Simulation summary

* the gas-phase oxidative addition Rh(C2H4)Cp + Cl2 → Rh(C2H4)CpCl2: r2SCAN-D4 on a saddle from the learned potential OrbMol-v2 (remark: not checked against measurements; DFT didn't confirm this saddle) Eel(TS) − ΣE_el(isolated reactants) for the singlet path -185.6 kJ/mol
* a-Si3N4 with 4.3 NH2/nm² and 4.3 NH/nm², etch step (*N)2SiF2 + HF(g) + NH3(g) → (*N)SiF3 + *NH + NH3(g) (HF breaking the Si-N back bond, with NH3 as the proton's relay; once the site has reacted with 1 HF), at the Si that starts bonded to F at 1.59, F at 1.60, N at 1.71 and N at 1.73 Å, whose 1.71 Å bond breaks, 1.16 nm² cell: rev-vdW-DF2//r2SCAN+rVV10 (remark: not checked against measurements; one patch of a glass that a learned potential made; one site of one small amorphous model; the surface is metastable, as it has a lower form) energy of co-adsorption of both molecules prior to reaction (exothermic negative) -1.25 eV, reaction energy from separated reactants to separated products at the most favorable site found -1.33 eV
* surface dissociation step CCOH* + * → CCO* + H* on Al/Ru-terminated RuAl(110): optB88-vdW//rev-vdW-DF2 (remark: not checked against measurements) ΔE_rxn (species adsorbed separately) -0.83 eV
* clean rutile SnO2 (110) surface, ordered monolayer of the thiol C6H6S (R-SH → RS* + H*, R = phenyl, H* on a surface anion), 2.33 molecules per nm², 1 per cell: optB88-vdW on rev-vdW-DF2 geometries (remark: this kind of calculation missed its lab check; sensitive to the slab's thickness; such changes were mostly too negative) coating-induced work function change Δφ from the vacuum level shift under flat-band conditions -1.20 eV
* monoclinic Ni3Sn4 intermetallic [C2/m], Ni3Sn4-type structure, axes b < c < a, β = 105°, in shear on (010) along [001], other stresses relaxed: DFT-r2SCAN E_strain at shear strain γ = 21% 121.8 meV atom⁻¹, E_strain at shear strain γ = 22.8% 137.4 meV atom⁻¹, E_strain at shear strain γ = 24.5% 151.5 meV atom⁻¹
* amorphous Ga-Zn oxide (Ga:Zn = 1:5), Zn atom (bonded to 4 O; 3.90 Å from the defect) at interstitial H (charge -1; as H on metal; nearest metals Zn at 1.6 Å, Zn at 1.7 Å, Zn at 2.4 Å, Zn at 2.4 Å and Zn at 3.0 Å): HSE06 on r2SCAN geometries (remark: such values missed their lab check; a learned potential made the glass; usually not the lowest form at this charge) ⁶⁷Zn quadrupolar coupling constant C_Q -19.6 MHz
* reaction Al(N(CH3)2)(acac)* → Al(N(CH3)2)* + acac* on Al-terminated Ni2Al3(10-11), acac: acetylacetonate: optB88-vdW//rev-vdW-DF2 (remark: the same calculation in rev-vdW-DF2 missed its lab check) energy barrier for the surface reaction from the adsorbed initial state 1.15 eV
* α-Al2O3 [R-3c], La–Cu defect pair (La_{Al}–Cu_{i}), charge +3, spin 1, about C1 symmetry, nucleus: Cu with 6 O at 1.87 to 1.93 Å and 1 Al at 2.27 Å, part of the defect and with the most spin: DFT-HSE06 (remark: transition-metal guests' couplings missed their lab check; much of the isotropic part may be the PAW potential's error; the orbital term is left out, and may be large) ⁶³Cu isotropic hyperfine constant -292 MHz